Simulation summary

## amorphous HfO2 with 6.7 OH per nm², reaction O-H* + Hf(MeCp)2Me(OMe) → O-Hf(MeCp)2Me* + MeOH (Hf(MeCp)2Me(OMe) = methoxo(methyl)bis(methylcyclopentadienyl)hafnium), 1.19 nm² cell
r2SCAN+rVV10 results
remark: one patch of a glass that a learned potential made
d<sub>TS</sub>(H–O) of the bond formed in the reaction: 1.02 angstrom
d<sub>TS</sub>(Hf–O) of the bond formed in the reaction: 2.08 angstrom
d<sub>TS</sub>(O–H) of the bond cleaved in the reaction: 1.53 angstrom
d<sub>TS</sub>(Hf–O) of the bond cleaved in the reaction: 3.02 angstrom
lower bound on the magnitude of the imaginary vibrational frequency at the transition state: 30 cm-1
ZPE correction to the transition-state energy, relative to the separated reactants: 0.10 eV

## amorphous SiO<sub>2</sub> with 4.1 OH/nm², reaction O-H* + SiMe3(OEt) → O-SiMe3* + EtOH (first ligand exchange), 1.45 nm² cell
r2SCAN+rVV10 results
remark: one patch of a glass that a learned potential made
transition-state interatomic distance of the H–O bond made in the reaction: 0.98 angstrom
transition-state interatomic distance of the Si–O bond made in the reaction: 2.11 angstrom
d(O–H) at the TS (bond cleaved): 1.87 angstrom
d(Si–O) at the TS (bond cleaved): 1.83 angstrom
lower bound on the imaginary vibrational wavenumber of the transition state: 112 cm-1

## β-phase Si<sub>3</sub>N<sub>4</sub> (0001) facet with areal densities [Si-H] = 6.0 nm⁻² and [NH] = 6.0 nm⁻², reaction Si-H* + RuO4 → Si-(RuO4·H)*, 1.50 nm² cell
r2SCAN+rVV10 results
d<sub>TS</sub>(H–O) of the bond formed in the reaction: 1.56 angstrom
d<sub>TS</sub>(O–Si) of the bond formed in the reaction: 2.59 angstrom
d<sub>TS</sub>(Si–H) of the bond cleaved in the reaction: 1.58 angstrom
lower bound on the magnitude of the imaginary vibrational frequency at the transition state: 330 cm-1
ZPE correction to the transition-state energy, relative to the separated reactants: -0.05 eV

## Cu<sub>2</sub>O(100) with 5.6×10¹⁴ cm⁻² bridging OH (copper native oxide model), reaction OH* + AcOH → OAc* + H2O (AcOH = acetic acid), 1.43 nm² cell
r2SCAN+rVV10 results
d<sub>TS</sub>(H–O) of the bond formed in the reaction: 1.40 angstrom
d<sub>TS</sub>(Cu–O) of the bond formed in the reaction: 2.06 angstrom
d<sub>TS</sub>(O–H) of the bond cleaved in the reaction: 1.07 angstrom
shorter of the two scissile copper–oxygen bond distances at the transition state: 1.85 angstrom
copper–oxygen distance in the transition state for the longer of the two such bonds broken in the reaction: 2.10 angstrom
lower bound on the magnitude of the imaginary vibrational frequency at the transition state: 73 cm-1

## amorphous Ta2O5 with 4.7 OH per nm², reaction C2H5O* → C2H4 + O* + H* at a full inhibitor layer of ethanol (bound by EtOH + OH* → C2H5O* + H2O; 4.7 per nm²), 1.27 nm² cell
r2SCAN+rVV10 results
remark: one patch of a glass that a learned potential made; the slab has a lower form
d<sub>TS</sub>(H–O) of the bond formed in the reaction: 1.25 angstrom
d<sub>TS</sub>(O–C) of the bond cleaved in the reaction: 2.07 angstrom
d<sub>TS</sub>(C–H) of the bond cleaved in the reaction: 1.36 angstrom
lower bound on the magnitude of the imaginary vibrational frequency at the transition state: 994 cm-1
zero-point energy (ZPE) correction to the activation barrier: -0.19 eV

## amorphous WO<sub>3</sub> surface bearing 4.1 OH groups per square nanometer, a model of the native oxide on W metal, reaction C2H5O* + H* → EtOH at a full inhibitor layer of ethanol (bound by EtOH + OH* → C2H5O* + H2O; 3.4 per nm²), 1.46 nm² cell
r2SCAN+rVV10 results
remark: may be too low, as electrons probably enter the slab's coarsely sampled conduction band; one patch of a glass that a learned potential made
d<sub>TS</sub>(H–O) of the bond formed in the reaction: 1.17 angstrom
d<sub>TS</sub>(O–H) of the bond cleaved in the reaction: 1.28 angstrom
d<sub>TS</sub>(O–W) of the bond cleaved in the reaction: 2.05 angstrom
lower bound on the magnitude of the imaginary vibrational frequency at the transition state: 696 cm-1
zero-point energy (ZPE) correction to the activation barrier: -0.12 eV

## amorphous MoO<sub>3</sub> with an OH density of 4.1 nm⁻², as a model of native Mo oxide, reaction O-H* + RuO4 → O* and (RuO4·H)*, 1.46 nm² cell
r2SCAN+rVV10 results
remark: one patch of a glass that a learned potential made
d<sub>TS</sub>(H–O) of the bond formed in the reaction: 1.04 angstrom
d<sub>TS</sub>(O–H) of the bond cleaved in the reaction: 1.52 angstrom
lower bound on the magnitude of the imaginary vibrational frequency at the transition state: 49 cm-1

## amorphous Al2O3 with 7.2 OH per nm², reaction OH* + benzotriazole → C6H4N3* + H2O, 1.11 nm² cell
r2SCAN+rVV10 results
remark: one patch of a glass that a learned potential made; other bonds change too; the slab has a lower form
d<sub>TS</sub>(H–O) of the bond formed in the reaction: 1.27 angstrom
d<sub>TS</sub>(Al–N) of the bond formed in the reaction: 2.64 angstrom
d<sub>TS</sub>(N–H) of the bond cleaved in the reaction: 1.21 angstrom
d<sub>TS</sub>(Al–O) of the bond cleaved in the reaction: 1.82 angstrom
lower bound on the magnitude of the imaginary vibrational frequency at the transition state: 386 cm-1
ZPE correction to the transition-state energy, relative to the separated reactants: -0.01 eV